DFT results

Task: estimate the r2SCAN+rVV10 result for BaMgS2 (space group Pmmn).
Answer: effective mass of holes in the b direction 0.57 m_0, hole eff. mass (a direction) 1.0 m_0 and hole effective mass along c 1.2 m_0

Task: estimate the r2SCAN+rVV10 result for Fr4KBr5 (space group I4/m).
Answer: hole effective mass in the ab plane 13 m_0 and hole effective mass along c 1.8 m_0

Q: What does r2SCAN+U give for NaLi₃NiTeO₆ (space group C2)?
A: The hole eff. mass (4° from ab-plane normal) is 5.7 m_0, the effective mass of holes in the b direction is 7.3 m_0 and the hole eff. mass (4° from a) is 23 m_0.

Q: What does DFT (r2SCAN) give for Na₃WO₄F (space group Pnma)?
A: The hole eff. mass (a direction) is 1.9 m_0 and the hole effective mass along c is 41 m_0.

Q: What does r2SCAN+rVV10 give for Na2PbTcCl8 (space group P2/m)?
A: The m*_h (∥ [101]) is 0.33 m_0 and the effective mass of holes in the b direction is 18 m_0.

Task: estimate the r2SCAN+rVV10 result for Ag₂HgGeSe₃S (space group Cm).
Answer: effective mass of holes in the b direction 0.26 m_0, hole eff. mass (3° from ab-plane normal) 0.77 m_0 and hole eff. mass (3° from a) 2.6 m_0

Q: What does r2SCAN+rVV10 give for C₁₀H₁₆O₄ (space group P1̄)?
A: The hole mass 14° off [110] is 2.9 m_0, the hole mass 25° off [11̄0] is 17 m_0 and the hole mass 8° off [011] is 22 m_0.

Q: What does DFT (r2SCAN) give for rubidium sodium aluminum fluoride (RbNa₂AlF₆) (space group P2₁/c)?
A: The effective mass of holes in the b direction is 13 m_0, the hole eff. mass (10° from ab-plane normal) is 14 m_0 and the hole eff. mass (10° from a) is 30 m_0.

Task: estimate the DFT (r2SCAN) result for CaWON₂ (space group P1).
Answer: hole mass 10° off [11̄0] 1.8 m_0, hole mass 10° off [110] 4.7 m_0 and hole eff. mass (14° from ab-plane normal) 8.8 m_0

Q: What does DFT (r2SCAN) give for lithium neodymium holmium sulfide (Li₃Nd₂HoS₆) (space group C2/m)?
A: The hole effective mass perpendicular to the ab plane is 0.45 m_0, the effective mass of holes in the b direction is 2.3 m_0 and the hole eff. mass (a direction) is 2.4 m_0.

Q: What does r2SCAN+rVV10 give for CsCrP₂Se₆S (space group C2)?
A: The m*_h (∥ [101]) is 1.5 m_0, the hole mass 17° off [101̄] is 5.5 m_0 and the effective mass of holes in the b direction is 11 m_0.

Q: What does DFT (r2SCAN) give for silver plutonium fluoride (Ag₂PuF₆) (space group Immm)?
A: The hole eff. mass (a direction) is 3.6 m_0, the effective mass of holes in the b direction is 6.6 m_0 and the hole effective mass along c is 43 m_0.